Computed values

| compound | space group | theory | computed bandgap [eV] |
|---|---|---|---|
| GaInZrSc | P4mm | AM05+SOC | 0.0 |